hexagonal aluminum nitride (P63mc, no. 186), (10-11) facet, wurtzite structure, 18.9 Å slab, relaxed in the 1×1 cell, cut between atomic planes 0.39 Å apart, with Al outermost on both sides, on one of the slab's two faces, for the N atom 1.11 Å below the outermost atom by r2SCAN (remark: may depend on the slab's thickness) -> out-of-plane displacement Δz from the bulk site (positive outward) 0.02 Å, lateral atomic relaxation from the bulk-truncated position 0.08 Å, Bader charge -2.40 e, minimum N-Al distance 1.852 Å, atomic magnetic moment 0.02 μB
clean (110) surface of molybdenum, band of the up-and-down vibration of H bonded to three Mo (mixed with the in-plane vibration of H bonded to three Mo; one mode per cell) at the reacting site before the step SiH3* → SiH2* + H* (earlier: SiH4 dissociates at its bond to H), 1.1 nm² cell by r2SCAN+rVV10 (remark: not checked against measurements) -> I_IR per cell (E ⊥ surface) 0.2 km/mol
the gas-phase dissociative electron attachment e⁻ + Al(CH2SiMe3)Cl2 → Al(CH2SiMe3)Cl⁻ + Cl by CCSD(T)//ωB97X-D3(BJ) (remark: not checked against measurements) -> thermochemical threshold at 0 K 3.37 eV
OH/H-terminated Si(100)-(2×1) (one of each per dimer, all OH on the same side of the dimer row), band of the Si-O stretch of O bonded to Hf and Si (mixed with the Hf-O stretch of O bonded to Hf and Si; one mode per cell) at the reacting site before the step O-H* + O-HfCl3* → (O)2HfCl2* + HCl (earlier: HfCl4 binds at O-H and loses Cl as HCl), 1.2 nm² cell by rev-vdW-DF2 -> ν̃_harm 908 1/cm